the reaction CuCl* + SiH3* → Cu* + SiH3Cl* on Cu(111) by rev-vdW-DF2 (remark: this method puts whole depositions too far uphill) -> reaction energy (each species adsorbed separately) 0.55 eV
zincite (ZnO), P interstitial by r²SCAN (remark: a lower state may be missing; the spin is unsure; the guest may have taken a host atom's site) -> unpaired electrons (charge +5) 0.0, unpaired electrons (charge +4) 1, local moment on the P atom (charge +4, in its PAW sphere) 0.00 μB
bare W(110), reaction MoCp2H2 → C10H11Mo* + H* (by C-H scission; MoCp2H2 = bis(cyclopentadienyl)dihydridomolybdenum) at a full inhibitor layer of bis(dimethylamino)dimethylsilane (bound by SiMe2(NMe2)2 → SiC4H12N* + C2H6N*; 1.3 per nm²), 1.48 nm² cell, gas at 10 Pa by transition-state theory on rev-vdW-DF2//r2SCAN+rVV10 (remark: not checked against measurements; an unconfirmed saddle; other bonds change too; the inhibitors move aside, over an unknown barrier; the top may be a constrained point on the way into the layer; with estimated vibrations) -> Arrhenius activation energy of the reaction from the adsorbed state (250 °C) 0.95 eV, log10 of the rate constant of the reaction from the adsorbed state in s⁻¹ (250 °C) 2.8, log10 of the reverse rate constant in s⁻¹ (250 °C) 4.1, log10 of the reaction probability per collision (250 °C) -9.5
the aqueous reaction H2O + GeHF(GeH3)2 → GeH4 + GeHF(OH)(GeH3), undissociated molecules at 1 mol/L in pure water, no explicit solvent by ωB97M-V/SMD//B3LYP-D4 (remark: checked against only a few measurements) -> Gibbs energy of reaction at 25 °C -17.0 kJ/mol, electronic energy of reaction -0.2 kJ/mol